| compound | functional | V/N [Å³ per atom] |
|---|---|---|
| Ruddlesden–Popper NaLaTiO4 | DFT (r2SCAN) | 13.2 |